Calculated properties

Q: What does DFT-HSE06 give for K2ScTlF6 (R3)?
A: The calculated bandgap is 5.81 eV.

Task: estimate the optPBE-vdW result for ZnSbAs (P3m1, No. 156) (biaxially strained by -3% in the (0001) plane).
Answer: average volume per atom 22.2 A^3/atom

Q: What does DFT-PBEsol give for AuAlSiSe4 (I-4)?
A: The elastic stiffness constant C13 is 33.97 GPa, the elastic stiffness constant C33 is 64.65 GPa, the elastic stiffness constant C44 is 29.41 GPa, the ν_VRH is 0.272, the vL (polycrystal) is 3.560 km/s and the transverse wave speed cT in a polycrystalline solid is 1.992 km/s.

Q: What does DFT-PBEsol give for Mg3SiO (Pm-3m, No. 221)?
A: The formation energy per atom is -1.07 eV/atom.